MACE-MPA-0 (machine-learned potential) gives MnCo3PbSi3 [R3] a wavenumber of the lowest-lying optical phonon at the Brillouin zone centre (negative if imaginary) of 102.8 1/cm.
GW (G0W0@PBE) gives SnSiO4 [Cmmm] (-3% biaxial strain in the (001) plane, other dimensions held) a calculated Eg (direct) of 5.138 eV.
MACE-MPA-0 (machine-learned potential) predicts that Ba2NbSnO6 [P4/mmm] has a compression modulus of 62 GPa.
MACE-MPA-0 (machine-learned potential) gives an atomically thin sheet of Ta₂NiSe₅ (TNSe) (+4.5% equibiaxial in-plane strain) an E_strain of 33.77 meV atom⁻¹ and an average in-plane stress (tensile positive) of 3.302 N/m.
PBE predicts that TiVC₂ [P4/mmm, no. 123] has a formation energy of -0.68 eV/atom.
PET-MAD-S 1.6 (machine-learned potential) gives SrCuZnGe2 [I-4m2] (-0.75% biaxial strain in the (001) plane) a cell volume per atom of 18.9 Å³/atom.
SevenNet-0 (machine-learned potential) gives HfO₂ (hafnium(IV) oxide) [I4₁/amd, no. 141] (lattice fixed to that of TiO₂) a wavenumber of the lowest-lying optical phonon at the Brillouin zone centre (negative if imaginary) of -119.8 1/cm.
PET-OMAD-S (machine-learned potential) gives WTiO₄ [Pmmm, no. 47] ((100)-plane biaxial strain: +3%) an E_strain of 24.43 meV atom⁻¹ and a mean in-plane normal stress in the tension-positive convention of 11.74 GPa.